DFT results

Calculations on the reaction SiH2Cl2* → SiHCl2* + H* on Si-terminated IrSi(011) (axes b < a < c) precovered with 19.1 Ir per nm² (A = 1.57 nm²) with rev-vdW-DF2 (remark: this method missed its lab check on clean surfaces' barriers; an adsorbed state may be short-lived; the saddle is mainly another motion than the bond's breaking) yield a reverse activation energy relative to the separately adsorbed products of 2.08 eV.
With RPBE//rev-vdW-DF2, we obtain for the reaction Si2H6* → SiH3SiH2* + H* on Rh(211) precovered with 1.7 acac per nm² (1.78 nm² cell, acac: acetylacetonate) (remark: only an estimate, as no saddle converged) a reverse activation energy relative to the separately adsorbed products of 3.79 eV and an apparent activation energy relative to the gas-phase reactant of 2.40 eV.
With r2SCAN+rVV10//rev-vdW-DF2, we obtain for the reaction Si2H6* → 2 SiH3* on Ni/Si-terminated NiSi(111) precovered with 1.3 iPr-amd per nm² (1.54 nm² cell, iPr-amd: N,N'-diisopropylacetamidinate) (remark: the same calculation in rev-vdW-DF2 missed its lab check on clean surfaces' barriers) a reverse activation energy relative to the separately adsorbed products of 1.81 eV.
Calculations on SiH4* → SiH3* + H* on Br-precovered, Si-terminated Mo3Si(110) (7.4 Br/nm²) (A = 1.35 nm²) with r2SCAN+rVV10//rev-vdW-DF2 (remark: the same calculation in rev-vdW-DF2 missed its lab check on clean surfaces' barriers; the layer rearranges into a higher form than its reference, and a lower one may exist; an adsorbed state may be short-lived) yield a reverse activation energy relative to the separately adsorbed products of 0.39 eV.
With r2SCAN+rVV10//rev-vdW-DF2, we obtain for the elementary step Si3H8* → SiH3SiHSiH3* + H* on TaSi2(10-12) (Si termination) with CH3 pre-adsorbed at 7.9 per nm² (A = 1.53 nm²) (remark: the same calculation in rev-vdW-DF2 missed its lab check on clean surfaces' barriers; the surface itself rearranges; the layer rearranges into a higher form than its reference, and a lower one may exist; an adsorbed state may be short-lived; the layer has a lower arrangement that the search missed; the saddle has no imaginary mode on a rigid slab; counts from the reactant's rearranged layer; the top may be too high, as its layer is in a higher form than the reactant's; the saddle is mainly another motion than the bond's breaking; further bonds break past the saddle) a reverse activation energy relative to the separately adsorbed products of 2.22 eV.
With rev-vdW-DF2, we obtain for the surface reaction CO(ad) → C(ad) + O(ad) on Mo(110) with coadsorbed fluorine at 10.7 atoms/nm² (A = 1.12 nm²) (remark: this method missed its lab check on clean surfaces' barriers; the layer has a lower arrangement that the search missed) a reverse activation energy relative to the separately adsorbed products of 2.90 eV and a TS energy shift, covered minus clean surface, gas-referenced of 0.68 eV.
Calculations on the reaction dmap* → CH3N(CH3)CH2C(CH3)O* + H* on Al/Ni-terminated NiAl(110) precovered with 6.4 O per nm² (0.94 nm² cell, dmap: 1-dimethylamino-2-propoxide) with r2SCAN+rVV10//rev-vdW-DF2 (remark: the same calculation in rev-vdW-DF2 missed its lab check on clean surfaces' barriers; the surface itself rearranges; the layer rearranges into a higher form than its reference, and a lower one may exist; the barrier may be too high, as the path starts above the reactants' lowest state; the search may have missed a lower arrangement of the layer) yield a reverse activation energy relative to the separately adsorbed products of 0.83 eV.
With optB88-vdW//rev-vdW-DF2, we obtain for the reaction SiH3Cl* → SiH3* + Cl* on Ru/Si-terminated CsCl-type RuSi(110) with 2.1 trimethylenemethane (tmm) per nm² preadsorbed (0.97 nm² cell, tmm: trimethylenemethane) (remark: the same calculation in rev-vdW-DF2 missed its lab check on clean surfaces' barriers; the barrier may be too high, as the path starts above the reactants' lowest state; the path may rise further; only an estimate, as no saddle converged) a reverse activation energy relative to the separately adsorbed products of 0.62 eV and an apparent activation energy relative to the gas-phase reactant of -1.04 eV.
Calculations on the reaction SiCl* + H* → HCl* + Si* on Ni-terminated δ-Ni2Si(100) (axes b < a < c) precovered with 15.3 Si per nm² (A = 1.05 nm²) with RPBE//rev-vdW-DF2 (remark: the barrier may be too high, as the path starts above the reactants' lowest state) yield a reverse activation energy relative to the separately adsorbed products of 0.54 eV.
Calculations on the surface reaction H2(ads) → 2 H(ads) on H-precovered tetragonal WSi2(112) (Si termination, 9.6 H/nm²) (A = 1.24 nm²) with optB88-vdW//rev-vdW-DF2 (remark: the same calculation in rev-vdW-DF2 missed its lab check on clean surfaces' barriers; the layer rearranges into a higher form than its reference, and a lower one may exist) yield a reverse activation energy relative to the separately adsorbed products of 1.29 eV.
With r2SCAN+rVV10//rev-vdW-DF2, we obtain for AlH(CH3)2* dissociation to AlH(CH3)* + CH3* on the Al termination of θ-CuAl2(001) at a precoverage of 6.8 I atoms nm⁻² (A = 1.46 nm²) (remark: the same calculation in rev-vdW-DF2 missed its lab check on clean surfaces' barriers; the surface itself rearranges) a reverse activation energy relative to the separately adsorbed products of 1.13 eV and an apparent activation energy relative to the gas-phase reactant of -0.19 eV.
With r2SCAN+rVV10//rev-vdW-DF2, we obtain for the reaction Ru(C6H6)(chd)* → Ru(cyclo[CCHCHCHCHCH])(chd)* + H* on Ru(0001) precovered with 1.3 C6H6 per nm² (1.59 nm² cell, chd: 1,3-cyclohexadiene) (remark: the same calculation in rev-vdW-DF2 missed its lab check on clean surfaces' barriers; an adsorbate's ring lies on the surface, and has nearly left its metal; the barrier may be too high, as the path starts above the reactants' lowest state) a reverse activation energy relative to the separately adsorbed products of 3.25 eV.
Calculations on SiH2I2(ads) → SiHI2(ads) + H(ads) on Si-terminated tetragonal MoSi2(112), C6H6-precovered at 1.8 nm⁻² (A = 1.65 nm²) with RPBE//rev-vdW-DF2 (remark: an adsorbed state may be short-lived) yield a reverse activation energy relative to the separately adsorbed products of 1.16 eV.
With optB88-vdW//rev-vdW-DF2, we obtain for SiH4* dissociating to SiH3* + H* on Co/Si-terminated CoSi(100) at 3.2 Me-amd/nm² (1.56 nm² cell, Me-amd: N,N'-dimethylacetamidinate) (remark: the same calculation in rev-vdW-DF2 missed its lab check on clean surfaces' barriers; the layer rearranges into a lower form than its reference; the layer has a lower arrangement that the search missed) a reverse activation energy relative to the separately adsorbed products of 0.69 eV.
Calculations on the reaction SiH2I2* → SiH2I* + I* on Si-terminated PtSi(011) (axes b < a < c) precovered with 17.7 Pt per nm² (A = 1.58 nm²) with rev-vdW-DF2 (remark: this method missed its lab check on clean surfaces' barriers; the surface itself rearranges; an adsorbed state may be short-lived; the saddle is mainly another motion than the bond's breaking; further bonds break past the saddle) yield a reverse activation energy relative to the separately adsorbed products of 1.71 eV.
With optB88-vdW//rev-vdW-DF2, we obtain for the elementary step BH3* + F* ⟶ BH2* + HF* on F-precovered Ir(211) at 12.8 F per nm² (A = 1.09 nm²) (remark: the same calculation in rev-vdW-DF2 missed its lab check on clean surfaces' barriers; a bond is so stretched that an adsorbate may be little more than its pieces; the layer rearranges into a higher form than its reference, and a lower one may exist; an adsorbed state may be short-lived) a reverse activation energy relative to the separately adsorbed products of 1.85 eV.
With optB88-vdW//rev-vdW-DF2, we obtain for the SiH2Cl2* → SiH2Cl* + Cl* step on CoSi2(111) with Si termination and 3.4 EtCp per nm² preadsorbed (A = 1.49 nm²) (remark: the same calculation in rev-vdW-DF2 missed its lab check on clean surfaces' barriers; the layer rearranges into a lower form than its reference; the layer has a lower arrangement that the search missed; only an estimate, as no saddle converged) a reverse activation energy relative to the separately adsorbed products of 1.79 eV.
With r2SCAN+rVV10//rev-vdW-DF2, we obtain for the elementary step SiH2Cl2* → SiHCl2* + H* on NbSi2(10-12) (Si termination) with CH3O pre-adsorbed at 7.8 per nm² (A = 1.53 nm²) (remark: the same calculation in rev-vdW-DF2 missed its lab check on clean surfaces' barriers; the surface itself rearranges; the saddle has no imaginary mode on a rigid slab; the layer rearranges into a higher form than its reference, and a lower one may exist) a reverse activation energy relative to the separately adsorbed products of 0.79 eV.